Simulation summary

GGA-PBEsol gives Co4PtAl5 (P4/mmm) a DOS near E_F (about ±0.2 eV) of 0.355 states/eV per atom.
GGA-PBEsol gives hexagonal ordered Ta0.5Nb0.5C (P-6m2) (under 10 GPa pressure) a DOS near E_F (about ±0.2 eV) of 0.399 states/eV per atom and a mean Fermi speed of 4.490 10⁵ m/s.
r²SCAN predicts that HfV3Mg2C2 (P3m1) (remark: doubtful: the average over energy may be far from the value at the Fermi level itself, and can even change the other way) has a DOS near E_F (about ±0.2 eV) of 0.676 states/eV per atom.
SOGGA predicts that orthorhombic LaScPtNiZn4 (Amm2) has a DOS near E_F (about ±0.2 eV) of 0.486 states/eV per atom.
N12 predicts that orthorhombic Hf2ZnO (Cmcm) has a DOS near E_F (about ±0.2 eV) of 0.492 states/eV per atom.
vdW-DF2 predicts that cubic Sr3CaO (Pm-3m) has a DOS near E_F (about ±0.2 eV) of 0.579 states/eV per atom, a Hill shear modulus of 11.82 GPa, an aggregate Young's modulus Y (VRH) of 31.01 GPa, a C11 of 32.56 GPa, a C12 of 24.99 GPa and a C44 of 24.10 GPa.
HSE gives trigonal Co2Al3 (P-3m1) (fixed Co2Ga3 cell) a DOS near E_F (about ±0.2 eV) of 0.507 states/eV per atom.
BLYP gives tetragonal TiRhCu2 (I4/mmm) (uniaxially strained by +3% along [100], zero transverse strain) a DOS near E_F (about ±0.2 eV) of 0.508 states/eV per atom, a mean Fermi speed of 3.392 10⁵ m/s, a strain energy of 7.521 meV per atom and a uniaxial stress (+ tensile, − compressive) of 5.655 GPa.
HSE predicts that orthorhombic SrIrNi (Imma) (uniaxial strain ε = +0.8% along [100]) has a DOS near E_F (about ±0.2 eV) of 0.467 states/eV per atom, a strain energy of 0.512 meV per atom and a uniaxial stress (+ tensile, − compressive) of 1.167 GPa.
r²SCAN predicts that tetragonal VNi2Al (P4/mmm) (biaxial ε_∥ = -2%, (001) plane) has a DOS near E_F (about ±0.2 eV) of 0.889 states/eV per atom, a mean Fermi speed of 3.198 10⁵ m/s, a strain energy of 4.620 meV per atom and an average in-plane stress (tensile positive) of -3.756 GPa.
HSE predicts that tetragonal AgAu2InSn2 (P-4m2) has a DOS near E_F (about ±0.2 eV) of 0.265 states/eV per atom.
HSE gives tetragonal Cd4SnSe5 (I4/mmm) a DOS near E_F (about ±0.2 eV) of 0.087 states/eV per atom.
r²SCAN-L predicts that A15 Nb3Sn (Pm-3n) (-3% biaxial strain in the (110) plane) (remark: doubtful: the cells may differ in a second way, such as a distortion that only some of them made, so their differences needn't come from the stated change) has a DOS near E_F (about ±0.2 eV) of 1.160 states/eV per atom.
GGA-PBEsol predicts that orthorhombic Sn3SiC (Ima2) (remark: doubtful) has a DOS near E_F (about ±0.2 eV) of 0.299 states/eV per atom.
mBEEF gives T′-lanthanum cuprate (I4/mmm) ([001], [110] shear strain component = +3.6%) a DOS near E_F (about ±0.2 eV) of 0.108 states/eV per atom, a strain energy of 2.248 meV per atom and a shear stress of 1.429 GPa.
PBEsol+SOC predicts that tetragonal Mn3Pt5 (P4/mmm) (remark: not the ground state) has a DOS near E_F (about ±0.2 eV) of 0.840 states/eV per atom, a maximum atom-resolved spin moment of 3.660 μB and a maximum absolute local orbital moment of 0.049 μB.
r²SCAN predicts that tetragonal Y3ZrRh4 (P4/mmm) (+2% biaxial (001) strain at constant perpendicular cell length) (remark: doubtful: the k-mesh, or the interpolation on it, may be too coarse) has a DOS near E_F (about ±0.2 eV) of 0.543 states/eV per atom.
LDA+SOC gives orthorhombic MgTiCdGa (Pmmm) (biaxial ε_∥ = -1%, (010) plane) a DOS near E_F (about ±0.2 eV) of 0.488 states/eV per atom and a mean Fermi speed of 4.159 10⁵ m/s.
vdW-DF3-opt2 gives A15 Cr3Rh ([110], [001] shear strain component = +4.5%) a DOS near E_F (about ±0.2 eV) of 1.638 states/eV per atom.
GGA-PBEsol predicts that cubic Ti3Cu (Pm-3m) (biaxial ε_∥ = +1%, (110) plane) has a DOS near E_F (about ±0.2 eV) of 1.640 states/eV per atom, a mean Fermi speed of 1.640 10⁵ m/s and a strain energy of 0.429 meV per atom.
SOGGA11 gives monoclinic Pd3Si4 (C2/m) (biaxial ε_∥ = +3%, (100) plane) (remark: doubtful: the average over energy may be far from the value at the Fermi level itself, and can even change the other way) a DOS near E_F (about ±0.2 eV) of 0.375 states/eV per atom.
MS0 gives monoclinic CdV2S6 (C2/m) (fixed MnV2S6 cell) (remark: doubtful) a DOS near E_F (about ±0.2 eV) of 0.340 states/eV per atom.
GGA-PBEsol predicts that MgLa2CoCd (P4/mmm) has a DOS near E_F (about ±0.2 eV) of 0.857 states/eV per atom.
vdW-DF-C09 predicts that tetragonal TiAu5As (P4/mmm) has a DOS near E_F (about ±0.2 eV) of 0.696 states/eV per atom, a spin polarization near the Fermi level of 1.56 % and a maximum atom-resolved spin moment of 0.358 μB.
r²SCAN-L gives MgLaPd2 (R-3m) a DOS near E_F (about ±0.2 eV) of 0.452 states/eV per atom and a mean Fermi speed of 5.220 10⁵ m/s.
GGA-PBEsol gives Fe2Pt5Zn (I4/mmm) (on the lattice of Fe2Ni5Zn) a DOS near E_F (about ±0.2 eV) of 0.798 states/eV per atom, a spin polarization near the Fermi level of 19.87 % and a maximum atom-resolved spin moment of 1.652 μB.
HSE predicts that cubic perovskite BaFeO3 has a DOS near E_F (about ±0.2 eV) of 0.075 states/eV per atom, a spin polarization near the Fermi level of 99.99 % and a maximum atom-resolved spin moment of 3.750 μB.
r²SCAN predicts that tetragonal Ag2Al (I4/mmm) has a DOS near E_F (about ±0.2 eV) of 0.207 states/eV per atom and a mean Fermi speed of 12.77 10⁵ m/s.
r²SCAN predicts that rhombohedral Ti2V2C3 (R3m) (+2% biaxial (0001) strain at constant perpendicular cell length) has a DOS near E_F (about ±0.2 eV) of 0.446 states/eV per atom, a strain energy of 13.10 meV per atom and an average in-plane stress (tensile positive) of 9.776 GPa.
HSE predicts that CdSnS (Cmcm) (at 1 GPa) has a DOS near E_F (about ±0.2 eV) of 0.221 states/eV per atom.
LDA (VWN) predicts that hexagonal Ir2B3 (P63/mmc) has a DOS near E_F (about ±0.2 eV) of 0.226 states/eV per atom.
GGA-PBEsol predicts that rhombohedral ordered SnMgSe0.5Te1.5 (R-3m) has a DOS near E_F (about ±0.2 eV) of 0.048 states/eV per atom.